Calculated properties

compound; symmetry; functional; result
La₂MnVO₆ (lanthanum manganese vanadium oxide); P2₁/c; r2SCAN+U; "avg. Bader vol. (La) 17.6 Å³; avg. Bader vol. (Mn) 8.9 Å³; avg. Bader vol. (V) 6.8 Å³; avg. Bader vol. (O) 12.3 Å³"
KPbMnCl₅ (potassium lead manganese chloride); C2/c; r2SCAN+U+rVV10; "avg. Bader vol. (K) 22.9 Å³; avg. Bader vol. (Pb) 24.3 Å³; avg. Bader vol. (Mn) 14.3 Å³; avg. Bader vol. (Cl) 36.1 Å³"
Nb₅VRu₄ intermetallic; C2/m; r²SCAN; "avg. Bader vol. (Nb) 14.1 Å³; avg. Bader vol. (V) 11.0 Å³; avg. Bader vol. (Ru) 18.9 Å³"
Ag₂H₃F₆; C2/c; r²SCAN; "avg. Bader vol. (Ag) 18.5 Å³; avg. Bader vol. (H) 0.9 Å³; avg. Bader vol. (F) 16.6 Å³"
Ba₃In₂P₄O₁₆; P2₁/c; r²SCAN; "avg. Bader vol. (Ba) 24.9 Å³; avg. Bader vol. (In) 11.4 Å³; avg. Bader vol. (P) 2.8 Å³; avg. Bader vol. (O) 15.3 Å³"
CuSc5S4; C2/m; r²SCAN; "avg. Bader vol. (Cu) 25.6 Å³; avg. Bader vol. (Sc) 10.9 Å³; avg. Bader vol. (S) 24.7 Å³"
LaScZn4; P6/mmm; r²SCAN; "avg. Bader vol. (La) 25.0 Å³; avg. Bader vol. (Sc) 11.7 Å³; avg. Bader vol. (Zn) 21.0 Å³"
La₂MgS₄ (lanthanum magnesium sulfide); I-42d; r²SCAN; "avg. Bader vol. (La) 20.3 Å³; avg. Bader vol. (Mg) 6.7 Å³; avg. Bader vol. (S) 28.6 Å³"